First-principles data

| formula | space group | system | method | ⁷Li isotropic hyperfine coupling constant [MHz] | ⁷Li dipolar hyperfine coupling T (A∥ = a_iso + 2T) [MHz] | e²qQ/h for ⁷Li [MHz] | N↑ − N↓ in the atom's Voronoi cell [electrons] |
|---|---|---|---|---|---|---|---|
| AlN | - | defect pair of the N vacancy and substitutional Li on the Al site, charge 0, spin 1/2, about Cs symmetry, nucleus: Li with 3 N at 1.94 to 1.96 Å, part of the defect, 3.42 Å from the atom with the most spin | r²SCAN on HSE06 geometries | -2.75 | 1.46 | -0.43 | 0.069 |
| β-Ga2O3 | C2/m | Fe on Ga's site next to Li on Ga's site, charge -2, spin 5/2, on the Ga site with 6 O at a mean 2.00 Å and the Ga site with 6 O at a mean 2.00 Å, about C1 symmetry, nucleus: Li with 6 O at 1.98 to 2.28 Å, part of the defect, 2.96 Å from the atom with the most spin | DD-PBE0 on HSE06 geometries | 0.31 | 1.09 | 0.07 | 0.001 |